DFT results

compound, space group, theory, total magnetic moment per atom [μ_B/atom]
LiSrAgTe₂, P3m1, r²SCAN+rVV10, 0.0
LiLa₂FeO₆, R-3, r²SCAN+U, 0.0